{"formula": "CeCoGa", "sg": "C2/m, no. 12", "case": "(100) face, non-spin-polarized", "xc": "r2SCAN meta-GGA", "work function [eV]": 3.29}
{"formula": "MgCuZn", "sg": "Imma, no. 74", "case": "(121) face", "xc": "r2SCAN meta-GGA", "work function [eV]": 4.10}
{"formula": "Cu8Au2Si", "sg": "C2/m", "case": "(010) surface", "xc": "r2SCAN meta-GGA", "work function [eV]": 4.69}
{"formula": "Zr3Al2N", "sg": "P4132", "case": "(110) surface", "xc": "r2SCAN meta-GGA", "work function [eV]": 3.82}